Calculated properties

When an O atom (bonded to 1 In, 1 Ga and 1 Zn; 3.55 Å from the defect) at interstitial H (charge -1; as H on metal; nearest metals In at 1.8 Å, In at 1.8 Å, Ga at 2.7 Å, Ga at 3.1 Å and In at 3.2 Å) in amorphous InGaZnO4 is calculated with LAK on r2SCAN geometries (remark: such values missed their lab check; a learned potential made the glass; usually not the lowest form at this charge), the ¹⁷O quadrupole coupling constant (C_Q) is 3.25 MHz. We ran DFT (r2SCAN) on an O atom (bonded to 4 In; 3.99 Å from the defect) at interstitial H (charge +1; as a hydroxyl; nearest metals Zn at 2.2 Å, Zn at 2.3 Å, In at 2.4 Å, Zn at 2.8 Å and In at 2.9 Å) in amorphous indium zinc oxide with an atomic In:Zn ratio of 1:1 (remark: such values missed their lab check; a learned potential made the glass) and found that its ¹⁷O quadrupole coupling constant (C_Q) is 2.44 MHz and its η (EFG) is 0.64. We ran HSE06 on r2SCAN geometries on an O atom (bonded to 2 In and 1 Ga; 2.91 Å from the defect) at an O vacancy holding two H (charge +2; as one H on metal and a hydroxyl; the missing O was bonded to 3 In and 1 Ga; nearest metals In at 2.1 Å, Ga at 2.1 Å, In at 2.4 Å, In at 2.6 Å and In at 3.3 Å) in amorphous indium gallium oxide with an atomic In:Ga ratio of 2:1 (remark: such values missed their lab check; a learned potential made the glass) and found that its ¹⁷O quadrupole coupling constant (C_Q) is 5.74 MHz. We ran LAK on r2SCAN geometries on an O atom (bonded to 4 Zn; 3.32 Å from the defect) at interstitial H (charge -1; as a hydroxyl; nearest metals Ga at 2.3 Å, Zn at 2.4 Å, Zn at 2.5 Å, Zn at 2.5 Å and In at 3.1 Å) in amorphous InGaZnO_x (In/Ga/Zn molar ratio 1/1/2) (remark: such values missed their lab check; a learned potential made the glass; it may ionize in a larger cell; metals trap two of the electrons, and in HSE06 such forms are almost never as stable as charge +1; the sign means little, as η is near 1) and found that its ¹⁷O quadrupole coupling constant (C_Q) is 2.14 MHz. We ran HSE06 on r2SCAN geometries on an O atom (bonded to 2 In and 2 Zn at 1.93 to 2.20 Å) in amorphous indium zinc oxide with an atomic In:Zn ratio of 1:5 (defect-free, quenched sample 2) (remark: such values missed their lab check; a learned potential made the glass; the sign means little, as η is near 1) and found that its ¹⁷O quadrupole coupling constant (C_Q) is 2.78 MHz. When an O atom (bonded to 2 Ga and 2 Zn; to 2 Ga and 1 Zn without the defect; 2.87 Å from the defect) at an O vacancy holding one H (charge +1; as H on metal; the missing O was bonded to 1 Ga and 3 Zn; nearest metals Zn at 1.7 Å, Zn at 1.8 Å, Zn at 2.6 Å, Ga at 3.2 Å and Ga at 3.2 Å) in amorphous gallium zinc oxide with an atomic Ga:Zn ratio of 1:1 is calculated with LAK on r2SCAN geometries (remark: such values missed their lab check; a learned potential made the glass; includes a lasting rearrangement of the glass), the ¹⁷O quadrupole coupling constant (C_Q) is -4.18 MHz. When an O atom (bonded to 2 In, 1 Ga and 1 Zn at 1.95 to 2.28 Å) in amorphous InGaZnO_x (In/Ga/Zn molar ratio 1/2/1) (defect-free, quenched sample 4) is calculated with r2SCAN with semicore states (remark: such values missed their lab check; a learned potential made the glass), the ¹⁷O quadrupole coupling constant (C_Q) is 2.47 MHz. We ran LAK on r2SCAN geometries on an O atom (bonded to 1 In and 2 Ga at 1.85 to 2.12 Å) in amorphous InGaZnO_x (In/Ga/Zn molar ratio 2/2/1) (defect-free, quenched sample 8) (remark: such values missed their lab check; a learned potential made the glass) and found that its ¹⁷O quadrupole coupling constant (C_Q) is 5.91 MHz. We ran HSE06 on r2SCAN geometries on an O atom (bonded to 4 In; 3.72 Å from the defect) at interstitial H (charge -1; as a hydroxyl; nearest metals Ga at 2.4 Å, Zn at 2.5 Å, Ga at 2.8 Å, Ga at 2.9 Å and In at 3.0 Å) in amorphous InGaZnO_x (In/Ga/Zn molar ratio 4/2/3) (remark: such values missed their lab check; a learned potential made the glass; it may ionize in a larger cell; metals trap two of the electrons, and in HSE06 such forms are almost never as stable as charge +1; includes a lasting rearrangement of the glass; the sign means little, as η is near 1) and found that its ¹⁷O quadrupole coupling constant (C_Q) is 1.89 MHz. We ran DFT (r2SCAN) on an O atom (bonded to 1 In and 3 Zn; 3.58 Å from the defect) at an O vacancy (charge +2; the missing O was bonded to 4 Zn; nearest metals Zn at 2.4 Å, Zn at 2.5 Å, Zn at 2.5 Å, Zn at 2.6 Å and Zn at 2.8 Å) in amorphous In-Zn oxide (In:Zn = 1:3) (remark: such values missed their lab check; a learned potential made the glass) and found that its ¹⁷O quadrupole coupling constant (C_Q) is 3.01 MHz and its η (EFG) is 0.43. When an O atom (bonded to 3 Ga; 1.63 Å from the defect) at interstitial H (charge -1; as a hydroxyl; nearest metals Ga at 2.4 Å, Zn at 2.4 Å, Ga at 2.7 Å, Ga at 2.9 Å and Ga at 2.9 Å) in amorphous Ga-Zn oxide (Ga:Zn = 2:1) is calculated with DFT (r2SCAN) (remark: such values missed their lab check; a learned potential made the glass; metals trap two of the electrons, and in HSE06 such forms are almost never as stable as charge +1; includes a lasting rearrangement of the glass), the ¹⁷O quadrupole coupling constant (C_Q) is -2.30 MHz and the η (EFG) is 0.81. When an O atom (bonded to 2 In and 2 Ga at 1.90 to 2.19 Å) in amorphous indium gallium oxide with an atomic In:Ga ratio of 3:1 (defect-free, quenched sample 1) is calculated with r2SCAN with semicore states (remark: such values missed their lab check; a learned potential made the glass), the ¹⁷O quadrupole coupling constant (C_Q) is 2.34 MHz. We ran r2SCAN with semicore states on an O atom (bonded to 3 In at 2.02 to 2.16 Å) in amorphous InGaZnO_x (In/Ga/Zn molar ratio 2/1/1) (defect-free, quenched sample 7) (remark: such values missed their lab check; a learned potential made the glass; the sign means little, as η is near 1) and found that its ¹⁷O quadrupole coupling constant (C_Q) is -4.33 MHz. When an O atom (bonded to 1 Ga and 3 Zn; 3.77 Å from the defect) at interstitial H (charge -1; as a hydroxyl; nearest metals Ga at 2.4 Å, Zn at 2.5 Å, Zn at 2.5 Å, Zn at 2.6 Å and Zn at 3.0 Å) in amorphous gallium zinc oxide with an atomic Ga:Zn ratio of 1:5 is calculated with LAK on r2SCAN geometries (remark: such values missed their lab check; a learned potential made the glass; it may ionize in a larger cell; metals trap two of the electrons, and in HSE06 such forms are almost never as stable as charge +1; includes a lasting rearrangement of the glass), the ¹⁷O quadrupole coupling constant (C_Q) is 1.63 MHz. We ran DFT (r2SCAN) on an O atom (bonded to 2 In and 1 Ga; 2.21 Å from the defect) at interstitial H (charge +1; as a hydroxyl; nearest metals In at 2.6 Å, In at 2.6 Å, Ga at 2.7 Å, In at 3.1 Å and Zn at 3.2 Å) in amorphous InGaZnO_x (In/Ga/Zn molar ratio 10/1/1) (remark: such values missed their lab check; a learned potential made the glass) and found that its ¹⁷O quadrupole coupling constant (C_Q) is 3.67 MHz and its η (EFG) is 0.59. We ran LAK on r2SCAN geometries on an O atom (bonded to 1 In and 3 Zn at 1.96 to 2.24 Å) in amorphous In-Ga-Zn oxide (In:Ga:Zn = 5:1:3) (defect-free, quenched sample 3) (remark: such values missed their lab check; a learned potential made the glass) and found that its ¹⁷O quadrupole coupling constant (C_Q) is 3.11 MHz. When an O atom (bonded to 2 In and 1 Ga at 1.86 to 2.19 Å) in amorphous In-Ga oxide (In:Ga = 1:2) (defect-free, quenched sample 1) is calculated with LAK on r2SCAN geometries (remark: such values missed their lab check; a learned potential made the glass), the ¹⁷O quadrupole coupling constant (C_Q) is 3.90 MHz. When an O atom (bonded to 3 In; 3.60 Å from the defect) at interstitial H (charge -1; as a hydroxyl; nearest metals In at 2.3 Å, Zn at 2.4 Å, In at 2.6 Å, In at 2.7 Å and In at 3.4 Å) in amorphous In-Ga-Zn oxide (In:Ga:Zn = 4:1:1) is calculated with LAK on r2SCAN geometries (remark: such values missed their lab check; a learned potential made the glass; it may ionize in a larger cell; metals trap two of the electrons, and in HSE06 such forms are almost never as stable as charge +1; includes a lasting rearrangement of the glass), the ¹⁷O quadrupole coupling constant (C_Q) is 5.21 MHz. When an O atom (bonded to 2 Ga and 1 Zn at 1.81 to 2.07 Å) in amorphous gallium zinc oxide with an atomic Ga:Zn ratio of 5:1 (defect-free, quenched sample 2) is calculated with DFT (r2SCAN) (remark: such values missed their lab check; a learned potential made the glass), the ¹⁷O quadrupole coupling constant (C_Q) is -4.27 MHz and the η (EFG) is 0.80. When an O atom (bonded to 2 In and 1 Ga; 3.23 Å from the defect) at an O vacancy (charge +2; the missing O was bonded to 2 In and 1 Zn; nearest metals Zn at 2.0 Å, In at 2.3 Å, In at 2.6 Å, Ga at 3.2 Å and Zn at 3.3 Å) in amorphous In-Ga-Zn oxide (In:Ga:Zn = 3:1:2) is calculated with LAK on r2SCAN geometries (remark: such values missed their lab check; a learned potential made the glass), the ¹⁷O quadrupole coupling constant (C_Q) is 5.17 MHz. When an O atom (bonded to 1 Ga and 3 Zn; 3.63 Å from the defect) at an O vacancy holding one H (charge -1; as H on metal; the missing O was bonded to 4 Zn; nearest metals Zn at 1.6 Å, Zn at 1.8 Å, Zn at 1.9 Å, Zn at 2.1 Å and Zn at 2.9 Å) in amorphous gallium zinc oxide with an atomic Ga:Zn ratio of 1:2 is calculated with DFT (r2SCAN) (remark: such values missed their lab check; a learned potential made the glass; it may ionize in a larger cell; metals trap two of the electrons, and in HSE06 such forms are almost never as stable as charge +1), the ¹⁷O quadrupole coupling constant (C_Q) is 1.84 MHz and the η (EFG) is 0.18. When an O atom (bonded to 3 In; to 4 In and 1 Ga without the defect; 3.53 Å from the defect) at an O vacancy holding two H (charge +2; as one H on metal and a hydroxyl; the missing O was bonded to 1 In and 2 Ga; nearest metals Ga at 1.8 Å, Ga at 1.9 Å, In at 2.4 Å, Ga at 3.4 Å and In at 3.8 Å) in amorphous indium gallium oxide with an atomic In:Ga ratio of 1:1 is calculated with LAK on r2SCAN geometries (remark: such values missed their lab check; a learned potential made the glass), the ¹⁷O quadrupole coupling constant (C_Q) is 5.06 MHz. We ran HSE06 on r2SCAN geometries on an O atom (bonded to 3 Ga; 3.01 Å from the defect) at an O vacancy (charge +2; the missing O was bonded to 1 In and 2 Ga; nearest metals In at 2.1 Å, Ga at 2.3 Å, Ga at 2.5 Å, Ga at 2.6 Å and Ga at 3.5 Å) in amorphous InGaZnO_x (In/Ga/Zn molar ratio 2/3/1) (remark: such values missed their lab check; a learned potential made the glass) and found that its ¹⁷O quadrupole coupling constant (C_Q) is 5.09 MHz. We ran HSE06 on r2SCAN geometries on an O atom (bonded to 4 Zn at 1.89 to 2.03 Å) (the lower in coupling of 2 such) in amorphous InGaZnO_x (In/Ga/Zn molar ratio 5/1/6) (defect-free, quenched sample 2) (remark: such values missed their lab check; a learned potential made the glass) and found that its ¹⁷O quadrupole coupling constant (C_Q) is -1.07 MHz.